Calculated properties

triclinic GaHg2CuSeS3 [P1, No. 1] was studied in vdW-DF-cx, where its energy of mixing from CuHg2GaSe4 and CuHg2GaS4 in the I-4 structure equals 1.364 meV/atom.